[r²SCAN] La2PdPtP2 (P-6m2, no. 187): formation energy = -1.50 eV per atom